Mn3SiB (P-6m2, No. 187); r²SCAN; E_form: -0.02 eV atom⁻¹
layered perovskite Cs3Sb2Br9; HSE; theoretical band gap: 2.56 eV; vs lab value: band gap 2.36 eV (trigonal)
Cu2SnO4 (I4_1/amd, No. 141); HSE; max. atomic moment: 0.75 Bohr magnetons; magnetization: 0.00 T; lowest energy among non-FM spin configurations, referenced to FM: -10 meV per magnetic atom
Ag2Ta2Se5 (P2_1/m, No. 11); r²SCAN+rVV10 (remark: the magnetic order is undecided); net magnetization: 0.06 Bohr magnetons per atom
Y2W2O7 (C2/m, No. 12); r²SCAN+U; bulk modulus B0: 194 GPa
β-Al2TiO5; HSE; theoretical Eg (direct): 5.10 eV; theoretical density: 3.74 g/cm^3; formation energy with respect to competing phases: 18 meV per atom; vs lab value: density 3.67 g/cm³ (orthorhombic, 298 K)
In12P10S3 (Cmc2_1, No. 36); r²SCAN+rVV10; volume: 25.9 Å³ per atom
TmPtScO5 (P1, No. 1); r²SCAN; volume: 11.9 Å³ per atom
Zr2Nb4Fe7 (0001) surface (R-3m, No. 166); r²SCAN; surface formation energy: 2.49 J/m²
Ga2SiN3 (I-4m2, No. 119); r²SCAN; theoretical density: 5.33 g/cm^3; formation energy with respect to competing phases: 422 meV per atom; cohesion energy: 4.56 eV atom⁻¹; density of states at the Fermi level: 0.24 per eV per atom
Hg5Ge8Bi7 (P2_1/m, No. 11), NSP calculation; r²SCAN+rVV10; E_form: 0.04 eV atom⁻¹
ordered ReBr0.5Cl3.5 (P2_1/c, No. 14); r²SCAN+rVV10; net magnetization: 0.00 Bohr magnetons per atom
ScTeI (001) surface (Pmmn, No. 59); r²SCAN+rVV10; IP: 5.49 eV
Pd2PtCuHg2 (111) surface (P4mm, No. 99); r²SCAN; surface formation energy: 1.18 J/m²
Ca3RhBi3 (C2/m, No. 12); r²SCAN+rVV10; net magnetization: 0.00 Bohr magnetons per atom
CuPt2ScO6 (P2); r²SCAN; net magnetization: 0.00 Bohr magnetons per atom
Mn19Pb4As10 (P-3m1, No. 164); r²SCAN; magnetic polarization (J = μ_0M) from r2SCAN: 0.00 T
CaBi2O6 (11-21) surface (P-31m, No. 162); r²SCAN; surface formation energy: 0.78 J/m²
beta-quartz-type AlPO4 (10-12) surface; r²SCAN; IP: 7.19 eV
CaMg3Te4 (R-3m, No. 166); r²SCAN+rVV10; bulk modulus B0: 49 GPa
Cu2MnV3S8 (R3m, No. 160); r²SCAN+rVV10; E_form: -0.98 eV atom⁻¹
cubic perovskite BaMoO3, bands: r2scan, kelvin: 600; r²SCAN+DMFT on the frontier bands at 600 K, paramagnetic; PM-phase bandgap Eg with the frontier bands treated in DMFT: 0.0 eV; long-time local moment mz (frontier-band DMFT, PM phase): 0.6 Bohr magnetons
Ca2CoFe2N3 (C2/m, No. 12); r²SCAN; net magnetization: 0.00 Bohr magnetons per atom
WRe4C2N (P-6m2, No. 187); r²SCAN; theoretical band gap: 0.00 eV
Sr2Mn2P2NH (Cmcm, No. 63); r²SCAN; max. atomic moment: 3.82 Bohr magnetons; magnetization: 0.00 T; lowest energy among non-FM spin configurations, referenced to FM: -408 meV per magnetic atom
Co3Ga (103) surface (P4/mmm, No. 123); r²SCAN; work function: 4.59 eV
Ga2B (C2/m, No. 12); r²SCAN; volume: 15.9 Å³ per atom
InS (P4_12_12, No. 92); r²SCAN+rVV10; theoretical density: 5.44 g/cm^3; formation energy with respect to competing phases: 19 meV per atom; cohesion energy: 3.55 eV atom⁻¹; vs lab value: InS (Pnnm): density 5.18 g/cm³
In9B (P-1, No. 2); r²SCAN; theoretical density: 6.92 g/cm^3; cohesion energy: 2.73 eV atom⁻¹; density of states at the Fermi level: 0.41 per eV per atom
SrFeMoO4 (Pmc21); r²SCAN+U; theoretical density: 5.97 g/cm^3; formation energy with respect to competing phases: 69 meV per atom
Tb3SnB (100) surface (Pm-3m, No. 221); r²SCAN; surface formation energy: 1.12 J/m²
ZnHfMoO6 (P-1, No. 2); r²SCAN; theoretical density: 7.01 g/cm^3; cohesion energy: 5.94 eV atom⁻¹